Computed values

With r²SCAN, we obtain for trigonal barium borophosphate (P3₂21, no. 154) (at a temperature of 300 K) a median phonon mean free path for heat conduction of 13 nm, a median heat-carrier speed of 2.9 km/s and a κ-weighted median phonon relaxation time of 5.0 ps.
Calculations on weberite-type Gd₃NbO₇ (C222₁, no. 20) (at a temperature of 300 K) with r²SCAN yield a median phonon mean free path for heat conduction of 13 nm, a median heat-carrier speed of 2.6 km/s and a κ-weighted median phonon relaxation time of 5.5 ps.
Calculations on orthorhombic Ca₂MgSb₂ (Cmc2₁, no. 36) (at a temperature of 600 K) with r²SCAN+rVV10 yield a median phonon mean free path for heat conduction of 12 nm, a median heat-carrier speed of 2.3 km/s and a κ-weighted median phonon relaxation time of 4.0 ps.
With r²SCAN+rVV10, we obtain for rhombohedral CdAlAsSe (R3m, no. 160) (at a temperature of 600 K) a median phonon mean free path for heat conduction of 21 nm, a median heat-carrier speed of 2.3 km/s and a κ-weighted median phonon relaxation time of 9.8 ps.
With r²SCAN, we obtain for orthorhombic AuCrSnSe₃ (Cmcm, no. 63) (at a temperature of 300 K) a median phonon mean free path for heat conduction of 36 nm, a median heat-carrier speed of 1.6 km/s and a κ-weighted median phonon relaxation time of 22 ps.
Calculations on CaCd2P2 (P-3m1) (at 300 K) with r²SCAN yield a median phonon mean free path for heat conduction of 62 nm, a median heat-carrier speed of 2.6 km/s and a κ-weighted median phonon relaxation time of 21 ps.
Calculations on triclinic Ni₇PdSi₈ (P1̄, no. 2) (at a temperature of 300 K) with r²SCAN yield a median phonon mean free path for heat conduction of 49 nm, a median heat-carrier speed of 3.8 km/s and a κ-weighted median phonon relaxation time of 11 ps.
Calculations on Aurivillius-phase Bi₂W₂O₉ (Pbcn, no. 60) (at a temperature of 600 K) with r²SCAN yield a median phonon mean free path for heat conduction of 1.1 nm, a median heat-carrier speed of 1.9 km/s and a κ-weighted median phonon relaxation time of 0.75 ps.
Calculations on monoclinic La₂MnTiS₆ (P2₁/c, no. 14) (at a temperature of 300 K) with r²SCAN yield a median phonon mean free path for heat conduction of 15 nm, a median heat-carrier speed of 2.4 km/s and a κ-weighted median phonon relaxation time of 5.5 ps.
Calculations on rhombohedral nickel orthotellurate (R3, no. 146) (at a temperature of 300 K) with r²SCAN+U yield a median phonon mean free path for heat conduction of 64 nm, a median heat-carrier speed of 3.6 km/s and a κ-weighted median phonon relaxation time of 16 ps.
With r²SCAN+rVV10, we obtain for K2MgSn2S6 (C2/m) (at 300 K) a median phonon mean free path for heat conduction of 20 nm, a median heat-carrier speed of 2.7 km/s and a κ-weighted median phonon relaxation time of 7.0 ps.
Calculations on Ba2GeS3F2 (Pnma) (at 300 K) with r²SCAN yield a median phonon mean free path for heat conduction of 46 nm, a median heat-carrier speed of 2.2 km/s and a κ-weighted median phonon relaxation time of 16 ps.
Calculations on trigonal SrFeRuO₆ (P312, no. 149) (at a temperature of 600 K) with r²SCAN+U yield a median phonon mean free path for heat conduction of 10 nm, a median heat-carrier speed of 2.8 km/s and a κ-weighted median phonon relaxation time of 3.8 ps.
Calculations on trigonal Sc₂CF₂ (P3̄m1, no. 164) (at a temperature of 600 K) with r²SCAN+rVV10 yield a median phonon mean free path for heat conduction of 5.7 nm, a median heat-carrier speed of 4.6 km/s and a κ-weighted median phonon relaxation time of 1.1 ps.
Calculations on BaPdO3 (P63cm) (at 600 K) with r²SCAN yield a median phonon mean free path for heat conduction of 10 nm, a median heat-carrier speed of 4.6 km/s and a κ-weighted median phonon relaxation time of 2.1 ps.
Calculations on orthorhombic Ca₃GaN₃ (Cmcm, no. 63) (at a temperature of 600 K) with r²SCAN yield a median phonon mean free path for heat conduction of 11 nm, a median heat-carrier speed of 3.2 km/s and a κ-weighted median phonon relaxation time of 3.0 ps.
With r²SCAN, we obtain for orthorhombic Sr₂CaO₃ (Fddd, no. 70) (at a temperature of 600 K) a median phonon mean free path for heat conduction of 35 nm, a median heat-carrier speed of 3.5 km/s and a κ-weighted median phonon relaxation time of 9.1 ps.
Calculations on LaY3Se6 (P21/m) (at 300 K) with r²SCAN+rVV10 yield a median phonon mean free path for heat conduction of 22 nm, a median heat-carrier speed of 2.1 km/s and a κ-weighted median phonon relaxation time of 11 ps.
Calculations on L12 NbRu₃ (at a temperature of 300 K) with r²SCAN yield a median phonon mean free path for heat conduction of 27 nm, a median heat-carrier speed of 2.4 km/s and a κ-weighted median phonon relaxation time of 13 ps.
Calculations on Sr6YCr(BO3)6 (R-3) (at 600 K) with r²SCAN+U yield a median phonon mean free path for heat conduction of 11 nm, a median heat-carrier speed of 3.0 km/s and a κ-weighted median phonon relaxation time of 2.7 ps.
With r²SCAN+rVV10, we obtain for Sr2SeS (R-3m) (at 300 K) a median phonon mean free path for heat conduction of 36 nm, a median heat-carrier speed of 2.2 km/s and a κ-weighted median phonon relaxation time of 14 ps.
Calculations on BiMn(BO3)2 (P-1) (at 600 K) with r²SCAN+U yield a median phonon mean free path for heat conduction of 4.6 nm, a median heat-carrier speed of 2.6 km/s and a κ-weighted median phonon relaxation time of 2.2 ps.
Calculations on trigonal Sr₂CaS₃ (P3̄m1, no. 164) (at a temperature of 600 K) with r²SCAN+rVV10 yield a median phonon mean free path for heat conduction of 17 nm, a median heat-carrier speed of 2.7 km/s and a κ-weighted median phonon relaxation time of 5.9 ps.
With r²SCAN+U, we obtain for rhombohedral MnHfO₃ (R3̄, no. 148) (at a temperature of 300 K) a median phonon mean free path for heat conduction of 65 nm, a median heat-carrier speed of 2.8 km/s and a κ-weighted median phonon relaxation time of 18 ps.